Computed values

| Formula | Symmetry | System | Functional | Remark | Result |
|---|---|---|---|---|---|
| GeSi2N4 | Pm | neutral Ge vacancy (site 1 of 2), 28-atom cell | DFT-PBE | doubtful: the moment doesn't fit the electron count, so bands are partly filled on this k-mesh | net spin magnetic moment per cell 2.195 μ_B; highest spin moment of any atom 0.542 μ_B |
| SiGe₂N₄ | I4̄2d | Ga atom occupying a Ge lattice site, on 1 of 8 sublattice sites | DFT-r2SCAN | - | net spin magnetic moment per cell 0.999 μ_B; highest spin moment of any atom 0.088 μ_B |
| K2TaSbO6 | P4/mmm | N substituting for O (next to 2 Ta), 8.33% N | DFT-r2SCAN | - | net spin magnetic moment per cell 1.031 μ_B; highest spin moment of any atom 0.642 μ_B |
| magnesium germanium nitride | P3m1 | neutral antisite Ge on the Mg sublattice, 36-site supercell | r²SCAN+D3(BJ) | doubtful | net spin magnetic moment per cell 0.001 μ_B |
| lead titanium oxide | Cmm2 | P atom occupying an O lattice site (2-fold site), doped at 1 in 24, biaxially strained by -2.4% in the (110) plane | DFT-r2SCAN | - | net spin magnetic moment per cell 1 μ_B; highest spin moment of any atom 0.320 μ_B |
| Ge3Si3N8 | Pm | Sb substituting for Ge (site 2 of 3), 1 in 6 | PBE+D3(BJ) | doubtful | net spin magnetic moment per cell 0.500 μ_B; highest spin moment of any atom 0.075 μ_B |
| Ga₂InP₂As | P3m1 | S atom occupying a P lattice site (next to 4 Ga), on 1 of 8 sublattice sites | PBE+D4 | doubtful | net spin magnetic moment per cell 0.000 μ_B; highest spin moment of any atom 0.000 μ_B |
| C | - | N substituting for C in a sheet, 1 in 32 | DFT-PBE | doubtful: the moment doesn't fit the electron count, so bands are partly filled on this k-mesh | net spin magnetic moment per cell 0.556 μ_B; highest spin moment of any atom 0.050 μ_B |
| NaH3SO5 | Cc | N substituting for O (site 5 of 5), 10% N | PW91 | - | net spin magnetic moment per cell 1 μ_B; highest spin moment of any atom 0.622 μ_B |
| AlGaNP | P3m1 | neutral vacant P site (next to 1 Al and 3 Ga), -1% biaxial epitaxial strain on (0001) (ordered-phase indexing), 32-atom simulation cell | PBE0 | doubtful | net spin magnetic moment per cell 0.500 μ_B; highest spin moment of any atom 0.065 μ_B |
| LiH₂N | C2 | O atom occupying a N lattice site, on 1 of 8 sublattice sites | BLYP | doubtful | net spin magnetic moment per cell 0.119 μ_B; highest spin moment of any atom 0.024 μ_B |
| HfS2 | - | Sb substituting for S in a sheet, 4.17% Sb | DFT-PBE | doubtful | net spin magnetic moment per cell 1 μ_B; highest spin moment of any atom 0.221 μ_B |
| Zn₄TeSe₃ | P4̄3m | neutral vacant Zn site, 32-site supercell | DFT-PBE | doubtful: the moment doesn't fit the electron count, so bands are partly filled on this k-mesh | net spin magnetic moment per cell 0.886 μ_B; highest spin moment of any atom 0.185 μ_B |
| SnCs₂BrI₅ | I4mm | neutral vacant I site (site 2 of 2), 36-site supercell | DFT-PBEsol | doubtful | net spin magnetic moment per cell 0.267 μ_B; highest spin moment of any atom 0.038 μ_B |
| β-germanium(IV) nitride | - | neutral vacant Ge site, 28-site supercell | DFT-PBEsol | - | net spin magnetic moment per cell 4.001 μ_B |
| ZrHfS₄ | P2₁/m | In atom occupying a Zr lattice site, on 1 of 4 sublattice sites | DFT-HSE06 | doubtful | net spin magnetic moment per cell 0.000 μ_B; highest spin moment of any atom 0.000 μ_B |
| In₂Sc₅YN₈ | R3m | C atom occupying a N lattice site (site 7 of 8), on 1 of 24 sublattice sites | r²SCAN+D3(BJ)-ATM | doubtful: the moment doesn't fit the electron count, so bands are partly filled on this k-mesh | net spin magnetic moment per cell 0.537 μ_B; highest spin moment of any atom 0.139 μ_B |
| HfZrSeS3O2 | - | As substituting for O (next to 1 S) in a sheet, under -2% of biaxial strain in its plane, 25% As | DFT-HSE06 | doubtful | net spin magnetic moment per cell 0.500 μ_B; highest spin moment of any atom 0.072 μ_B |
| TiZrSr₂O₆ | I4/m | N atom occupying an O lattice site (6-fold site), on 1 of 24 sublattice sites | DFT-PBEsol | - | net spin magnetic moment per cell 1 μ_B; highest spin moment of any atom 0.450 μ_B |
| Ge4P2BrCl | - | Te substituting for Cl in a sheet, 1 in 4 | PW91 | doubtful: the moment doesn't fit the electron count, so bands are partly filled on this k-mesh | net spin magnetic moment per cell 0.556 μ_B; highest spin moment of any atom 0.090 μ_B |
| Ta₂LiNaO₆ | R3 | Zr atom occupying a Ta lattice site (site 1 of 2), on 1 of 8 sublattice sites | DFT-PBE | doubtful | net spin magnetic moment per cell 1 μ_B; highest spin moment of any atom 0.122 μ_B |
| dirubidium manganese tetrafluoride | Fmmm | Cu atom occupying a Mn lattice site, on 1 of 4 sublattice sites | DFT-PBEsol | - | net spin magnetic moment per cell 4.002 μ_B; highest spin moment of any atom 4.479 μ_B |
| ZrHfGe₂O₈ | I4̄ | Nb atom occupying a Ge lattice site (site 1 of 2), on 1 of 4 sublattice sites | DFT-PBEsol | - | net spin magnetic moment per cell 1 μ_B; highest spin moment of any atom 0.650 μ_B |
| ZnCdTe₂ | P3m1 | In atom occupying a Cd lattice site (site 2 of 3), 16.7% In doping | DFT-PBEsol | doubtful | net spin magnetic moment per cell 0.117 μ_B; highest spin moment of any atom 0.023 μ_B |
| HgCd₅S₅Se | P31m | As atom occupying a S lattice site (next to 4 Cd), 6.67% As doping | DFT-r2SCAN | - | net spin magnetic moment per cell 1 μ_B; highest spin moment of any atom 0.246 μ_B |
| ZnMg₂S₃ | P3̄m1 | Au atom occupying a Zn lattice site, on 1 of 4 sublattice sites | PBEsol+D3 | doubtful | net spin magnetic moment per cell 0.323 μ_B; highest spin moment of any atom 0.092 μ_B |
| SnSi₆C₇ | R3m | P atom occupying a C lattice site (site 4 of 7), 14.3% P doping | DFT (LDA) | doubtful | net spin magnetic moment per cell 0.000 μ_B; highest spin moment of any atom 0.000 μ_B |
| InGa3Se3S | P3m1 | Pb substituting for In, under +2% of biaxial strain in the (0001) plane (on the ordered crystal's own axes), 1 in 4 | PBE+D3(BJ) | doubtful: the moment doesn't fit the electron count, so bands are partly filled on this k-mesh | net spin magnetic moment per cell 0.667 μ_B; highest spin moment of any atom 0.099 μ_B |
| SrBaF₄ | R3̄m | K atom occupying a Ba lattice site, on 1 of 4 sublattice sites | DFT-r2SCAN | doubtful | net spin magnetic moment per cell 0.002 μ_B; highest spin moment of any atom 0.001 μ_B |
| lithium nitride hydride | I4₁/a | Si atom occupying a N lattice site, on 1 of 10 sublattice sites | DFT-PBE | - | net spin magnetic moment per cell 0.999 μ_B; highest spin moment of any atom 0.189 μ_B |
| YLiS₂ | R3̄m | Ti atom occupying an Y lattice site, 25% Ti doping | DFT-r2SCAN | - | net spin magnetic moment per cell 1 μ_B; highest spin moment of any atom 0.756 μ_B |
| TiZrS₄ | P3̄m1 | neutral native Zr interstitial, 24-atom supercell at +1% (0001) epitaxial strain | DFT (LDA) | doubtful | net spin magnetic moment per cell 0.000 μ_B; highest spin moment of any atom 0.000 μ_B |